Formula	Symmetry	Case	Theory	Remark	Result
N$_2$O* dissociation to NO* and N* on the Ir(111) surface with 1.9 preadsorbed EtCp ligands per nm²	-	periodic surface cell of 1.61 square nanometres	rev-vdW-DF2	not checked against measurements; the layer rearranges into a lower form than its reference	ΔE$_{rxn}$ (species adsorbed separately) -1.03 eV
H-covered Ge(001)-2×1	-	reaction GeH3SiH3(g) + H* → GeH3* + SiH4(g) (exchange with a surface group; the two bonds swap partners) at a surface Sn atom next to Ge, 2.56 nm² cell	ωB97M-V//r2SCAN+rVV10 with a CCSD(T) cluster correction	not checked against measurements; the path's product lies well above the lowest	reaction energy with both reactants and products at infinite separation 0.68 eV; reaction energy to the adsorbed product state, referenced to the separated reactants, before desorption 0.49 eV; E$_{des}$ (product) 0.19 eV
ordered Hf$_{0.5}$Zr$_{0.5}$O$_2$	#7	$\mathrm{La_{Zr}}$–$\mathrm{Sc_{Hf}}$ complex, polar orthorhombic phase, Hf and Zr in alternate (001) planes, charge -1, spin 1/2, about C1 symmetry, nucleus: O with 1 O at 2.09 Å, 1 Hf at 2.16 Å, 2 Zr at 2.18 to 2.23 Å and 1 Sc at 2.40 Å, 2.09 Å from the atom with the most spin	HSE06	this charge is never the stable one	integrated p spin density inside the atomic PAW sphere 0.334 electrons
α-cristobalite SiO$_2$(101) with a surface Cl concentration of 4.9 × 10¹⁴ atoms/cm²	-	etch step (*O)3SiCl + HF(g) → (*O)2SiClF + *OH (HF breaking the Si-O back bond), lateral cell size: 1.63 nm²	transition-state theory on HSE06-D3(BJ)//r2SCAN+rVV10 with a ωB97M-V cluster correction	r2SCAN+rVV10 missed its lab check on barriers	log10 of the rate of passage through the TS in s⁻¹ per free site from the gas-phase reactant at 1 Torr and 25 °C -16.1; log10 of the rate of passage through the TS in s⁻¹ per free site from the gas-phase reactant at 1 Torr and 250 °C -8.2; log10 of the rate of passage through the TS in s⁻¹ per free site from the gas-phase reactant at 1 Torr and 600 °C -3.9; log10 k (k in s⁻¹, reaction from the adsorbed state, 25 °C) -9.5; log10 k (k in s⁻¹, reaction from the adsorbed state, 250 °C) -0.4
fluorinated monoclinic HfO$_2$($\bar{1}$11) with a surface F density of 18.3 × 10¹⁴ cm⁻²	-	surface O atom (bonded to 3 Hf, and to O of the adsorbate; 3.1 Å below the adsorbate-free surface's top heavy atom) beside adsorbed atomic O, adsorbed at an areal density of 0.76/nm²	r2SCAN ΔSCF on r2SCAN+rVV10 geometries	its lab check passed, but had no case like this; the surface is metastable, as it has a lower form; a bond of the surface opens	O 1s CLS in the initial-state approximation, relative to the substrate peak 2.79 eV
N$_2$H$_4$* on (CH$_3$)$_3$CN-precovered Mo(110), 2.9 (CH$_3$)$_3$CN nm⁻²	-	periodic surface cell of 1.75 square nanometres	optB88-vdW//rev-vdW-DF2	the same calculation in rev-vdW-DF2 missed its lab check on clean surfaces; the clean surface's cell may differ in width	E$_{ads}$ − E$_{ads}$(clean surface), positive if weaker 0.55 eV
La,W-codoped polar orthorhombic HfO$_2$ (Pca2₁) with 6.25% La and 3.12% W on the cation sites	-	mechanically free, single Hf$_{29}$La$_2$WO$_{64}$ SQS, monodomain, long axis as 1, polarization as 3, sign of P taken from the fluorite reference	LDA	not checked against measurements	stiffness matrix element C44 91 GPa; stiffness matrix element C55 90 GPa; stiffness matrix element C66 129 GPa
H$_2$O$_2$ oxidation of the Si–H bond of the Si model cluster Si(SiH$_3$)$_3$–H in water	-	1 further explicit water, etchant at 1 mol/L, an alternative to the lowest path found, one-step oxidation	ωB97M-V/SMD//B3LYP-D4	this method missed its lab check; a closed shell was kept, though an open one is lower; probably too high, as this functional overestimates saddles with a long O-O bond	activation free energy at 25 °C (largest rise from the reactants or any earlier minimum) 184.5 kJ mol⁻¹
hydroxylated MgO(111) with 13.1 OH per nm² in bridging sites	-	etch step *Mg + *OH + HF(g) + HF(g) → *Mg-F + HF(g) + H2O(g) (HF turning OH into H2O, with a second HF as the proton's relay), lateral cell size: 0.91 nm²	rev-vdW-DF2//r2SCAN+rVV10	not checked against measurements	reaction energy ΔE at the most favourable site found (isolated reactants to isolated products) -0.92 eV
amorphous oxide of In and Ga in the atomic ratio 1:2	-	O atom (neighbours Ga at 1.78 Å (which has 4 O), In at 1.97 Å (4 O); 2.92 Å from the defect) at an O vacancy (charge 0; the missing O was bonded to 2 In and 1 Ga; nearest metals In at 1.8 Å, Ga at 1.8 Å, In at 2.5 Å, Ga at 3.6 Å and Ga at 3.6 Å)	LAK ΔSCF on r2SCAN geometries	not checked against measurements; a learned potential made the glass	O 1s BE shift vs. mean O BE of the defect-free film -0.52 eV
aqueous cleavage of the Ga-O bond of [Ga(OH)3-OSi(OH)3]⁻ (a cluster model of a silicate of Ga) by F⁻	-	explicit solvation by 3 further H2O, 1 mol dm⁻³ etchant, mechanism in which the metal first coordinates the new ligand	ωB97M-V/SMD//B3LYP-D4	this method missed its lab check; continuum solvation is poor at so high a charge; includes the metal's uptake of water; the metal may hold too few waters; forms with a further bridge, which can be much lower, were left out	ΔG of the product complex vs. separated reactants (25 °C) 40.0 kJ mol⁻¹
θ-Al$_2$O$_3$	#12	$\mathrm{N_{O}}$–$\mathrm{Si_{Al}}$ complex, most stable configuration of each charge state	r2SCAN	not checked against measurements	relaxation volume in charge state 0 -0.5 Å³; strain derivative of the formation energy in charge state 0 under tensile biaxial strain in the (001) plane -15 meV/%; formation energy change per unit tensile strain under [100] uniaxial stress, defect charge 0 -29 meV/%
outward diffusion of N at the Al-terminated θ-CuAl2(001) surface	-	the most weakly bound atom of an adsorbed layer of 5.5 N atoms/nm² (4 per cell), with the others left on the surface, from its most stable site 2.15 to 5 Å deep to that up to 2.15 Å deep	rev-vdW-DF2 + harmonic transition-state theory	not checked against measurements	log10 of the rate coefficient in 1/s at 200 °C 2.0; log10 of the rate coefficient in 1/s at 300 °C 3.9; log10 of the rate coefficient in 1/s at 400 °C 5.3
H$_2$O$_2$-mediated cleavage of the Sn–N bond in aqueous solution (O–O bond preserved, oxidised tin nitride surface modelled as a Sn(OH)$_3$-NHSn(OH)$_3$ cluster)	-	3 additional explicit water molecules, 1 M etchant, alternative to the lowest pathway found, incoming group binds to the metal first	LC-ωPBE-D3(BJ)/SMD//B3LYP-D4	this method missed its lab check; rough, as a constrained structure stands in for a saddle; the metal has fewer neighbors than in many solids, so may react far more easily than its film; the metal may hold too few waters; ωB97M-V's barriers on metals are below measured ones; forms with a further bridge, which can be much lower, were left out	activation free energy at 25 °C (largest rise from the reactants or any earlier minimum) 69.5 kJ mol⁻¹
amorphous In-Ga-Zn-O (In:Ga:Zn = 3:1:1)	-	In atom (bonded to 5 O at 2.08 to 2.20 Å), pristine, quenched model 6	LAK on r2SCAN geometries	such values missed their lab check, which had only other elements; a learned potential made the glass	¹¹⁵In NQCC (C_Q) 161 MHz
wurtzite GaN	#186	$\mathrm{Be_{Ga}}$–$\mathrm{V_{Ga}}$ complex, total spin moment of 1 μB in the +1 charge state and 0 μB in the 0 charge state, with a metastable structure in the 0 charge state	r2SCAN	the same atoms are lower as another defect; a lower electronic state was found; such energies were too low in their lab check	vertical luminescence energy for conduction-band electron capture, initial defect charge +1 0.62 eV; vertical optical ionization energy, electron to the conduction band, initial charge state 0 1.74 eV; vertical emission energy for recombination of a valence band hole with the defect in charge state 0 0.62 eV; vertical excitation energy from the VBM to the defect level, initial charge state +1 1.75 eV